Simulation summary

compound & symmetry & theory & electrical resistivity of a square nanowire 8 nm wide at 300 K (r2SCAN) [μΩ·cm] \\
\hline
BaAuGe & P$\bar{6}$m2 & r2SCAN meta-GGA & 60.0 \\